Computed values

[HSE06 on r²SCAN geometries] amorphous InGaZnO4 of low density (5.53 g/cm³), Ga atom (bonded to 4 O; 3.65 Å from the defect) at an O vacancy (charge +2; the missing O was bonded to 2 In and 2 Ga; nearest metals In at 2.3 Å, Ga at 2.5 Å, In at 2.6 Å, Ga at 3.0 Å and Ga at 3.3 Å) (remark: such values missed their lab check; a learned potential made the glass): quadrupole coupling C_Q of ⁷¹Ga = 23.5 MHz